Simulation summary

amorphous Si86N14 at 2.393 g/cm³ was studied in r2SCAN meta-GGA (remark: a learned potential made the glass), where its dielectric constant κ (static) equals 16.467.